{"formula": "MgCd2Zn5O8", "sg": "Pm", "xc": "r²SCAN", "hole mass (harmonic mean over directions) [m_e]": 0.562, "energy of mixing from Mg3Zn5O8 and Cd3Zn5O8 in the Pm structure [meV/atom]": -6.990}
{"formula": "strontium hexafluorogermanate", "sg": "Fm-3m", "xc": "N12", "remark": "doubtful", "hole mass (harmonic mean over directions) [m_e]": 7.272}
{"formula": "TiRb2Br4I2", "sg": "C2/m", "xc": "GGA-PBEsol", "remark": "doubtful", "hole mass (harmonic mean over directions) [m_e]": 1.330}
{"formula": "Bi2BaO4", "sg": "R-3m", "case": "freestanding sheet, number of layers: 1", "xc": "r²SCAN+D3(BJ)", "hole mass (harmonic mean over directions) [m_e]": 0.956}
{"formula": "Mg2Ga2S5", "sg": "P-3m1", "case": "sheet, 2 layers", "xc": "LDA", "hole mass (harmonic mean over directions) [m_e]": 0.559}
{"formula": "CsH2I", "sg": "Pmmn", "xc": "LDA", "remark": "doubtful", "hole mass (harmonic mean over directions) [m_e]": 1.223}
{"formula": "SnPb4Se2Te3", "sg": "I4mm", "xc": "WC", "remark": "doubtful: the gap is so narrow that the bands may be inverted", "hole mass (harmonic mean over directions) [m_e]": 0.182}
{"formula": "Pd2MnO6", "sg": "P-31m", "case": "freestanding sheet, 2-layer slab", "xc": "r²SCAN+rVV10", "hole mass (harmonic mean over directions) [m_e]": 3.548, "largest spin moment on one atom [μB]": 2.683}
{"formula": "BiGaPt2Zr2", "sg": "I-42d", "xc": "r²SCAN", "hole mass (harmonic mean over directions) [m_e]": 0.452}
{"formula": "HfSn2S3Se3", "sg": "R3", "xc": "r²SCAN+D3(BJ)-ATM", "hole mass (harmonic mean over directions) [m_e]": 0.440}
{"formula": "ordered Hg0.5Zn0.5O", "sg": "R-3m", "xc": "r²SCAN+D3(BJ)", "remark": "doubtful", "hole mass (harmonic mean over directions) [m_e]": 1.258}
{"formula": "Ca2Cs4Cl4I3Br", "sg": "Amm2", "xc": "AM05", "remark": "doubtful", "hole mass (harmonic mean over directions) [m_e]": 1.520}
{"formula": "Sn3PbF12", "sg": "P4/mmm", "xc": "vdW-DF", "remark": "doubtful: the cell's symmetry or starting geometry may have kept it from a lower structure", "hole mass (harmonic mean over directions) [m_e]": 0.557}
{"formula": "RhBiBr6", "sg": "C2", "case": "freestanding sheet, 2-layer slab", "xc": "r²SCAN+D3(BJ)", "remark": "doubtful", "hole mass (harmonic mean over directions) [m_e]": 3.366}
{"formula": "SnCdGe2O6", "sg": "C2/c", "xc": "LDA", "hole mass (harmonic mean over directions) [m_e]": 1.803}
{"formula": "Al2Li2Se3S", "sg": "C2", "xc": "BEEF-vdW", "remark": "doubtful", "hole mass (harmonic mean over directions) [m_e]": 0.684}
{"formula": "ReTl2Br6", "sg": "C2/m", "case": "freestanding sheet, number of layers: 1", "xc": "HSEsol", "remark": "not the ground state", "hole mass (harmonic mean over directions) [m_e]": 1.183, "largest spin moment on one atom [μB]": 2.220}
{"formula": "BaSiTe3", "sg": "P-1", "xc": "r²SCAN", "remark": "doubtful", "hole mass (harmonic mean over directions) [m_e]": 0.487}
{"formula": "Na2Sb2SeS3", "sg": "Pm", "xc": "TASK", "hole mass (harmonic mean over directions) [m_e]": 1.378, "median energy of the optical transitions [eV]": 4.732}
{"formula": "ZnAg2Br4", "sg": "P-42m", "xc": "BLYP+U", "remark": "doubtful", "hole mass (harmonic mean over directions) [m_e]": 2.494}
{"formula": "rubidium hexaiodostannate(IV)", "sg": "P21/c", "xc": "GGA-PBEsol", "remark": "doubtful", "hole mass (harmonic mean over directions) [m_e]": 2.129}
{"formula": "As2Se3", "sg": "P-3m1", "xc": "LDA (VWN)", "hole mass (harmonic mean over directions) [m_e]": 0.416}
{"formula": "Bi3Sb5O14", "sg": "P1", "xc": "TPSS", "hole mass (harmonic mean over directions) [m_e]": 2.266}
{"formula": "Pb2CsF5", "sg": "I4/mmm", "xc": "GGA-PBEsol", "hole mass (harmonic mean over directions) [m_e]": 0.832, "elastic constant C11 [GPa]": 92.36, "elastic constant C12 [GPa]": 40.40, "elastic constant C13 [GPa]": 4.88, "elastic constant C33 [GPa]": 24.06}